DFT results

DFT-r2SCAN run on Ba8Sb4O17 in Cm finished: volume = 17.2 Å³ per atom